{"compound": "first transition state in the aqueous oxidation of the Si-Si bond of SiH2(OH)-SiH2BH3⁻ (a cluster model of boron-doped silicon) by peracetic acid", "system": "3 further explicit waters, etchant at 1 mol/L, multistep oxidation; at this point: Si-O forms", "method": "ωB97M-V/SMD//B3LYP-D4", "Wiberg bond index of the Si–Si bond to the leaving group": 0.95, "IAO atomic charge at the Si centre [e]": 0.78, "intrinsic atomic orbital (IAO) charge of the departing silicon [e]": 0.32, "Wiberg bond order of the Si–O bond being formed": 0.21}
{"compound": "intermediate in the aqueous cleavage of the Si-Si bond of SiH(GeH3)(SiH3)-SiH3 (a cluster model of SiGe) by HF", "system": "3 further explicit waters, etchant at 1 mol/L, associative path; at this point: adduct", "method": "ωB97M-V/SMD//B3LYP-D4", "Wiberg bond index of the Si–Si bond to the leaving group": 0.97, "IAO atomic charge at the Si centre [e]": 0.42, "intrinsic atomic orbital (IAO) charge of the departing silicon [e]": 0.35, "Wiberg bond order of the new Si–F bond": 0.29}
{"compound": "second transition state in the aqueous cleavage of the Si-Si bond of Si(SiH3)(OH)F-SiH3 (a cluster model of silicon) by HF", "system": "3 further explicit waters, etchant at 1 mol/L, associative path; at this point: Si-Si breaks", "method": "ωB97M-V/SMD//B3LYP-D4", "Wiberg bond index of the Si–Si bond to the leaving group": 0.20, "IAO atomic charge at the Si centre [e]": 1.56, "intrinsic atomic orbital (IAO) charge of the departing silicon [e]": -0.24}
{"compound": "first intermediate in the aqueous cleavage of the Si-Si bond of SiH2(OH)-SiF3 (a cluster model of silicon) by F⁻", "system": "3 further explicit waters, etchant at 1 mol/L, associative path; at this point: adduct", "method": "ωB97M-V/SMD//B3LYP-D4", "Wiberg bond index of the Si–Si bond to the leaving group": 0.67, "IAO atomic charge at the Si centre [e]": 1.11, "intrinsic atomic orbital (IAO) charge of the departing silicon [e]": 1.35, "Wiberg bond order of the new Si–F bond": 0.43}
{"compound": "the second transition state in the aqueous oxidation of the Si-Si bond of SiH2(OH)-SiH2CH3 (a cluster model of carbon-doped silicon) by peracetic acid", "system": "3 further explicit waters, etchant at 1 mol/L, multistep oxidation; at this point: 2 H transfers", "method": "ωB97M-V/SMD//B3LYP-D4", "Wiberg bond index of the Si–Si bond to the leaving group": 0.95, "IAO atomic charge at the Si centre [e]": 0.82, "intrinsic atomic orbital (IAO) charge of the departing silicon [e]": 0.58}
{"compound": "the intermediate in the aqueous cleavage of the Si-Si bond of SiH(SiH3)F-SiH3 (a cluster model of silicon) by water", "system": "3 further explicit waters, in pure water, associative path; at this point: adduct", "method": "ωB97M-V/SMD//B3LYP-D4", "Wiberg bond index of the Si–Si bond to the leaving group": 0.95, "IAO atomic charge at the Si centre [e]": 0.77, "intrinsic atomic orbital (IAO) charge of the departing silicon [e]": 0.33, "Wiberg bond order of the new Si–O bond": 0.44}
{"compound": "aqueous Si(OH)2-Si on an edge of a ten-atom cage cut from silicon and capped with H, as on a (100) face", "system": "before any attack on the bond shown by the dash", "method": "ωB97M-V/SMD//B3LYP-D4", "Wiberg bond index of the Si–Si bond to the leaving group": 0.90, "IAO atomic charge at the Si centre [e]": 1.12, "intrinsic atomic orbital (IAO) charge of the departing silicon [e]": -0.06, "HOMO energy [eV]": -8.979, "LUMO energy (may be a diffuse state) [eV]": 0.361}
{"compound": "the second transition state in the aqueous cleavage of the Si-Si bond of SiH(SiH3)(OH)-SiH3 (a cluster model of silicon) by HF2⁻", "system": "3 further explicit waters, etchant at 1 mol/L, associative path; at this point: Si-Si breaks", "method": "ωB97M-V/SMD//B3LYP-D4", "Wiberg bond index of the Si–Si bond to the leaving group": 0.27, "IAO atomic charge at the Si centre [e]": 1.18, "intrinsic atomic orbital (IAO) charge of the departing silicon [e]": -0.20}
{"compound": "first transition state in the aqueous oxidation of the Si-Si bond of Si(SiH3)(PH2)(OH)-SiH3 (a cluster model of silicon with phosphorus) by H2O2", "system": "3 further explicit waters, etchant at 1 mol/L, multistep oxidation; at this point: Si-O forms and 2 H transfers", "method": "ωB97M-V/SMD//B3LYP-D4", "Wiberg bond index of the Si–Si bond to the leaving group": 0.91, "IAO atomic charge at the Si centre [e]": 0.77, "intrinsic atomic orbital (IAO) charge of the departing silicon [e]": 0.32, "Wiberg bond order of the Si–O bond being formed": 0.35}
{"compound": "intermediate in the aqueous oxidation of the Si-Si bond of Si(SiH3)F2-SiH3 (a cluster model of silicon) by Cl2", "system": "3 further explicit waters, etchant at 1 mol/L, multistep oxidation; at this point: adduct", "method": "ωB97M-V/SMD//B3LYP-D4", "Wiberg bond index of the Si–Si bond to the leaving group": 0.92, "IAO atomic charge at the Si centre [e]": 1.16, "intrinsic atomic orbital (IAO) charge of the departing silicon [e]": 0.31, "Wiberg bond order of the new Si–O bond": 0.64}
{"compound": "first transition state in the aqueous cleavage of the Si-Si bond of Si(OSiH3)(SiH3)2-SiH3 (a cluster model of silicon under its native oxide) by HF2⁻", "system": "3 further explicit waters, etchant at 1 mol/L, direct path with no adduct; at this point: Si-F forms, Si-Si breaks and H transfer", "method": "ωB97M-V/SMD//B3LYP-D4", "Wiberg bond index of the Si–Si bond to the leaving group": 0.28, "IAO atomic charge at the Si centre [e]": 1.04, "intrinsic atomic orbital (IAO) charge of the departing silicon [e]": -0.12, "Wiberg bond order of the Si–F bond being formed": 0.54}
{"compound": "third transition state in the aqueous oxidation of the Si-Si bond of SiH2F-SiH3 (a cluster model of silicon) by HO2⁻", "system": "3 further explicit waters, etchant at 1 mol/L, multistep oxidation; at this point: Si-O forms, Si-Si breaks and O-O breaks", "method": "ωB97M-V/SMD//B3LYP-D4", "Wiberg bond index of the Si–Si bond to the leaving group": 0.70, "IAO atomic charge at the Si centre [e]": 1.08, "intrinsic atomic orbital (IAO) charge of the departing silicon [e]": 0.27}
{"compound": "second transition state in the aqueous cleavage of the Si-Si bond of SiH2(OH)-SiH2PH2 (a cluster model of phosphorus-doped silicon) by HF", "system": "3 further explicit waters, etchant at 1 mol/L, associative path; at this point: Si-Si breaks and 2 H transfers", "method": "ωB97M-V/SMD//B3LYP-D4", "Wiberg bond index of the Si–Si bond to the leaving group": 0.14, "IAO atomic charge at the Si centre [e]": 1.41, "intrinsic atomic orbital (IAO) charge of the departing silicon [e]": -0.20}
{"compound": "intermediate in the aqueous oxidation of the Si-Si bond of Si(OSiH3)(SiH3)(OH)-SiH3 (a cluster model of silicon with oxygen) by peracetic acid", "system": "3 further explicit waters, etchant at 1 mol/L, multistep oxidation; at this point: adduct", "method": "ωB97M-V/SMD//B3LYP-D4", "Wiberg bond index of the Si–Si bond to the leaving group": 0.91, "IAO atomic charge at the Si centre [e]": 1.00, "intrinsic atomic orbital (IAO) charge of the departing silicon [e]": 0.36}
{"compound": "intermediate in the aqueous oxidation of the Si-Si bond of SiH(SiH3)2-SiH3 (a cluster model of silicon) by HO2⁻", "system": "3 further explicit waters, etchant at 1 mol/L, multistep oxidation; at this point: with the bond whole", "method": "ωB97M-V/SMD//B3LYP-D4", "Wiberg bond index of the Si–Si bond to the leaving group": 0.91, "IAO atomic charge at the Si centre [e]": -0.04, "intrinsic atomic orbital (IAO) charge of the departing silicon [e]": 0.54}
{"compound": "first transition state in the aqueous cleavage of the Si-Si bond of Si(OSiH3)3-SiH3 (a cluster model of silicon under its native oxide) by OH⁻", "system": "3 further explicit waters, etchant at 1 mol/L, associative path; at this point: Si-O forms and H transfer", "method": "ωB97M-V/SMD//B3LYP-D4", "Wiberg bond index of the Si–Si bond to the leaving group": 0.91, "IAO atomic charge at the Si centre [e]": 1.51, "intrinsic atomic orbital (IAO) charge of the departing silicon [e]": 0.35, "Wiberg bond order of the Si–O bond being formed": 0.06}
{"compound": "intermediate in the aqueous oxidation of the Si-Si bond of Si(OH)-Si under the dimer of a nine-atom cage cut from Si(100) and capped with H (a cluster model of silicon) by peracetic acid", "system": "3 further explicit waters, etchant at 1 mol/L, multistep oxidation; at this point: adduct", "method": "ωB97M-V/SMD//B3LYP-D4", "Wiberg bond index of the Si–Si bond to the leaving group": 0.85, "IAO atomic charge at the Si centre [e]": 0.76, "intrinsic atomic orbital (IAO) charge of the departing silicon [e]": 0.16}
{"compound": "second transition state in the aqueous oxidation of the Si-Si bond of Si(SiH3)(NH2)(OH)-SiH3 (a cluster model of silicon with nitrogen) by HO2⁻", "system": "3 further explicit waters, etchant at 1 mol/L, multistep oxidation; at this point: Si-O forms, Si-Si breaks, O-O breaks and H transfer", "method": "ωB97M-V/SMD//B3LYP-D4", "Wiberg bond index of the Si–Si bond to the leaving group": 0.70, "IAO atomic charge at the Si centre [e]": 1.22, "intrinsic atomic orbital (IAO) charge of the departing silicon [e]": 0.27}
{"compound": "second transition state in the aqueous oxidation of the Si-Si bond of SiH2(SiH3)-SiH3 (a cluster model of silicon) by H2O2 with F⁻", "system": "3 further explicit waters, etchant at 1 mol/L, its parts already together, multistep oxidation; at this point: Si-O forms, Si-Si breaks, O-O breaks and 4 H transfers", "method": "ωB97M-V/SMD//B3LYP-D4", "Wiberg bond index of the Si–Si bond to the leaving group": 0.69, "IAO atomic charge at the Si centre [e]": 0.16, "intrinsic atomic orbital (IAO) charge of the departing silicon [e]": 0.66, "Wiberg bond order of the Si–O bond being formed": 0.18}
{"compound": "the first intermediate in the aqueous oxidation of the Si-Si bond of Si(OH)3-SiH3 (a cluster model of silicon) by H2O2", "system": "3 further explicit waters, etchant at 1 mol/L, multistep oxidation; at this point: adduct", "method": "ωB97M-V/SMD//B3LYP-D4", "Wiberg bond index of the Si–Si bond to the leaving group": 0.84, "IAO atomic charge at the Si centre [e]": 1.52, "intrinsic atomic orbital (IAO) charge of the departing silicon [e]": 0.27}
{"compound": "second transition state in the aqueous oxidation of the Si-Si bond of Si(OH)3-SiH3 (a cluster model of silicon) by H2O2", "system": "no further explicit waters, etchant at 1 mol/L, multistep oxidation; at this point: Si-O forms, Si-Si breaks, O-O breaks and H transfer", "method": "ωB97M-V/SMD//B3LYP-D4", "Wiberg bond index of the Si–Si bond to the leaving group": 0.65, "IAO atomic charge at the Si centre [e]": 1.62, "intrinsic atomic orbital (IAO) charge of the departing silicon [e]": 0.29}
{"compound": "first intermediate in the aqueous cleavage of the Si-Si bond of SiH(OH)2-SiH3 (a cluster model of silicon) by OH⁻", "system": "3 further explicit waters, etchant at 1 mol/L, associative path; at this point: adduct", "method": "ωB97M-V/SMD//B3LYP-D4", "Wiberg bond index of the Si–Si bond to the leaving group": 0.87, "IAO atomic charge at the Si centre [e]": 1.27, "intrinsic atomic orbital (IAO) charge of the departing silicon [e]": 0.24}
{"compound": "first transition state in the aqueous cleavage of the Si-Si bond of SiH2(SiH3)-SiH3 (a cluster model of silicon) by OH⁻", "system": "3 further explicit waters, etchant at 1 mol/L, associative path; at this point: Si-O forms", "method": "ωB97M-V/SMD//B3LYP-D4", "Wiberg bond index of the Si–Si bond to the leaving group": 0.99, "IAO atomic charge at the Si centre [e]": 0.30, "intrinsic atomic orbital (IAO) charge of the departing silicon [e]": 0.38, "Wiberg bond order of the Si–O bond being formed": 0.19}
{"compound": "first intermediate in the aqueous cleavage of the Si-Si bond of SiH2(OH)-SiH2SiH3 (a cluster model of silicon) by HF2⁻", "system": "3 further explicit waters, etchant at 1 mol/L, associative path; at this point: adduct", "method": "ωB97M-V/SMD//B3LYP-D4", "Wiberg bond index of the Si–Si bond to the leaving group": 0.94, "IAO atomic charge at the Si centre [e]": 0.93, "intrinsic atomic orbital (IAO) charge of the departing silicon [e]": 0.13, "Wiberg bond order of the new Si–F bond": 0.41}